DFT results

KNa3H4 [R-3m] by HSE06 => computed band gap 4.55 eV
KCu₃Te₃ [Pm-3n, No. 223] by r2SCAN+rVV10 => density 5.44 g/cm³, energy above competing phases 51 meV/atom, cohesive energy 3.30 eV/atom, states at Fermi level 0.56 per eV per atom